DFT results

Crystal, Space group, Case, Theory, Remark, Isotropic ⁶⁹Ga hyperfine coupling a [MHz], Axial ⁶⁹Ga hyperfine coupling b (A∥ = a + 2b) [MHz]
gallium mononitride, -, "interstitial F complexed with a Li substitutional on Ga, charge -2, spin 1/2, about Cs symmetry, nucleus: Ga with 4 N at 1.93 to 1.98 Å, 1.93 Å from the atom with the most spin, mean of 2 alike", PBEsol on HSE06 geometries, the isotropic part lacks core polarization, -67.3, -1.21
β-gallium sesquioxide, C2/m, "Zr substitutional on Ga complexed with a Zn substitutional on Ga, charge +1, spin 1/2, on the Ga site with 4 O at a mean 1.84 Å and the Ga site with 6 O at a mean 2.00 Å, about C1 symmetry, nucleus: Ga with 4 O at 1.83 to 1.88 Å, 3.25 Å from the atom with the most spin", DD-PBE0 on HSE06 geometries, the isotropic part lacks core polarization, -28.3, 0.50
zinc-blende GaAs, F-43m, "Pt on Ga's site, charge -2, spin 1/2, about Cs symmetry, nucleus: Ga with 4 As at 2.42 to 2.47 Å, 3.89 Å from the atom with the most spin", DD-PBE0 on HSE06 geometries, the isotropic part lacks core polarization, 110, 4.08